[PBEsol] tetragonal VPt₁₂Pd₃ (P4/mmm, #123), iron atom occupying a platinum lattice site (site 2 of 5), x_Fe = 4.17% (remark: doubtful): density of states within about 0.4 eV of the Fermi level = 1.267 states/eV per atom
[LDA] monoclinic Zr₄AsSe₂S₃ (C2/m, #12): density of states within about 0.4 eV of the Fermi level = 0.425 states/eV per atom
[PBEsol] tetragonal manganese aluminum (MnAl) (P4/mmm, #123), bismuth atom occupying a manganese lattice site, x_Bi = 12.5%: density of states within about 0.4 eV of the Fermi level = 0.631 states/eV per atom, spin polarisation near the Fermi level = -25.29 %, net spin moment of the cell = 15.86 μB, largest spin moment on one atom = 2.457 μB
[HSE06] rhombohedral CaTaAs₂ (R-3m, #166): density of states within about 0.4 eV of the Fermi level = 0.388 states/eV per atom
[LDA] hexagonal CaZn₂ (P6₃/mmc, #194), aluminum atom occupying a zinc lattice site (6-fold site), 1 in every 24 substituted: density of states within about 0.4 eV of the Fermi level = 0.459 states/eV per atom
[PBEsol+SOC] tetragonal CrPd₅P (P4/mmm, #123), carbon atom occupying a phosphorus lattice site, 1 in every 4 substituted: density of states within about 0.4 eV of the Fermi level = 0.707 states/eV per atom, net spin moment of the cell = 12.89 μB, largest spin moment on one atom = 3.117 μB, largest orbital moment on one atom, in size = 0.023 μB
[r2SCAN] cubic Ba₂ScIrO₆ (Fm-3m, #225), carbon atom occupying an oxygen lattice site, 1 in every 18 substituted: density of states within about 0.4 eV of the Fermi level = 0.219 states/eV per atom, spin polarisation near the Fermi level = -81.10 %, net spin moment of the cell = 4 μB, largest spin moment on one atom = 0.920 μB
[HSE06] tetragonal MgTi₂Pd₉ (P4/mmm, #123), neutral palladium vacancy (site 1 of 4), calculated in a cell of 48 atoms: density of states within about 0.4 eV of the Fermi level = 0.318 states/eV per atom
[r2SCAN+D3(BJ)+SOC] hexagonal MgAu₂Ga (P6₃/mmc, #194), indium atom occupying a gallium lattice site, 1 in every 8 substituted: density of states within about 0.4 eV of the Fermi level = 0.208 states/eV per atom
[r2SCAN+SOC] hexagonal Zr₅Sn₃Si (P6₃/mcm, #193), neutral silicon-on-tin antisite, calculated in a cell of 36 atoms: density of states within about 0.4 eV of the Fermi level = 0.550 states/eV per atom
[rVV10] monoclinic BiSb₂GaTe₆ (Cm, #8), neutral antimony vacancy (site 2 of 2), calculated in a cell of 30 atoms: density of states within about 0.4 eV of the Fermi level = 0.470 states/eV per atom
[r2SCAN] rhombohedral Ni₂CuAl (R-3m, #166): density of states within about 0.4 eV of the Fermi level = 0.813 states/eV per atom, largest spin moment on one atom = 0.562 μB
[MS1] cubic CaAu₇ (Fm-3m, #225), neutral gold self-interstitial, calculated in a cell of 32 atoms: density of states within about 0.4 eV of the Fermi level = 0.292 states/eV per atom
[r2SCAN+SOC] HfZn8 (I4/mmm), neutral H interstitial, 27-atom cell: density of states within about 0.4 eV of the Fermi level = 0.317 states/eV per atom
[OFR2] orthorhombic Y₄Pd₃Cu (Pmm2, #25): density of states within about 0.4 eV of the Fermi level = 0.680 states/eV per atom
[SCAN] Ni2AgAl3 (P3m1), neutral Ni-on-Ag antisite, 24-atom cell: density of states within about 0.4 eV of the Fermi level = 0.492 states/eV per atom
[LDA] rhombohedral MgPd₅ (R32, #155): density of states within about 0.4 eV of the Fermi level = 1.289 states/eV per atom
[r2SCAN+SOC] Sc3RuAl2 (P4/mmm), neutral Sc-on-Al antisite, 24-atom cell: density of states within about 0.4 eV of the Fermi level = 0.521 states/eV per atom
[r2SCAN] YGaAl2 (P4/mmm), neutral Al vacancy, 32-atom cell: density of states within about 0.4 eV of the Fermi level = 0.313 states/eV per atom
[r2SCAN] orthorhombic Ca₆As₃O₂ (Fmmm, #69), antimony atom occupying an arsenic lattice site (8-fold site), 1 in every 9 substituted: density of states within about 0.4 eV of the Fermi level = 0.515 states/eV per atom
[TPSS] Mg6Bi2N (Fm-3m), neutral Mg-on-Bi antisite, 36-atom cell: density of states within about 0.4 eV of the Fermi level = 0.209 states/eV per atom
[rev-vdW-DF2] rhombohedral Y₈GaP₃Se₄ (R-3m, #166), neutral selenium-on-phosphorus antisite, calculated in a cell of 32 atoms: density of states within about 0.4 eV of the Fermi level = 0.325 states/eV per atom
[PBEsol] monoclinic IrRu₄Ni₃ (P2/m, #10): density of states within about 0.4 eV of the Fermi level = 1.308 states/eV per atom
[HSE06] rhombohedral Sc₂InS (R-3m, #166), selenium atom occupying a sulfur lattice site, 1 in every 7 substituted: density of states within about 0.4 eV of the Fermi level = 0.381 states/eV per atom